DFT results

Measurements on KI (Fm-3m) find an electron affinity of 1.1 eV.
Q: What does LAK give for a (001)-oriented B1 potassium iodide surface (18.0 Å slab)?
A: The electron affinity is 1.6 eV.

Q: What does r2SCAN meta-GGA give for the (010) surface of Al2PAs (space group Cm) (9.9 Å film)?
A: The electron affinity is 4.6 eV.

Task: estimate the HSEsol result for a (010)-oriented Hg3Cd2Se2Te3 surface (space group Cm) (9.2 Å slab).
Answer: electron affinity 4.2 eV

Experimentally, ZnS (cubic, F-43m) has an electron affinity of 3.9 eV (298 K).
Task: estimate the DFT-LDA result for a (10-10)-oriented 6H-zinc sulfide surface (7.8 Å slab).
Answer: electron affinity 4.6 eV

Task: estimate the PBE+D4 result for an atomically thin sheet of Ga2SeS.
Answer: electron affinity 4.0 eV

Task: estimate the DFT-LDA result for an atomically thin sheet of MoSTe (space group P-3m1) (number of layers: 2).
Answer: electron affinity 5.2 eV

In experiments on TiO2 (phase not stated), the electron affinity is 4.1 eV.
Q: What does r2SCAN meta-GGA give for a (010)-oriented titanium dioxide-II surface (5.6 Å slab)?
A: The electron affinity is 4.6 eV.

Q: What does DFT (PBE) give for the (11-20) surface of BeZnSe2 (space group P3m1) (3.9 Å film)?
A: The electron affinity is 2.9 eV.

Q: What does DFT-LDA give for a (101)-oriented Mg4SiGe surface (space group P4/mmm) (10.9 Å slab)?
A: The electron affinity is 3.1 eV.

Q: What does DFT-LDA give for a (11-20)-oriented Mg2AsI surface (space group R3m) (8.8 Å slab)?
A: The electron affinity is 4.1 eV.

Q: What does r2SCAN meta-GGA give for the (010) surface of LuScAlN3 (space group Imm2) (9.0 Å film)?
A: The electron affinity is 2.6 eV.

As measured, In2O3 (Ia-3) has an electron affinity of 4.5 eV.
Q: What does HSE06@PBE give for a (0001)-oriented rh-indium oxide surface (9.7 Å slab)?
A: The electron affinity is 4.9 eV.